{"compound": "monoclinic ZnIn2Te2Se2", "space_group": "C2, no. 5", "method": "PBEsol", "θD^el [K]": 184.4}
{"compound": "ZnBiS2I", "space_group": "C2/m", "method": "PBEsol", "θD^el [K]": 217.9}
{"compound": "tetragonal K2TeO4", "space_group": "I4/mmm, no. 139", "method": "HSE06", "θD^el [K]": 434.6}
{"compound": "tetragonal ordered Mg0.2Zn0.8O", "space_group": "I-4m2, no. 119", "method": "HSE06", "θD^el [K]": 443.8}